Calculated properties

According to v2-sregTM, PtSnTe₃S in P3m1 has an electronic DOS in a window of about ±0.2 eV centered on the Fermi energy of 0.473 states/eV per atom. According to PET-OMAD-S (machine-learned potential), Sc₃BSn in Pm3̄m has a polycrystalline shear modulus in the Voigt-Reuss-Hill approximation of 68.47 GPa, a VRH-averaged elastic modulus E of 161.6 GPa, a c11 of 198.2 GPa, a c12 of 27.01 GPa, a c44 of 58.96 GPa and a Hill-averaged Poisson ratio of 0.180.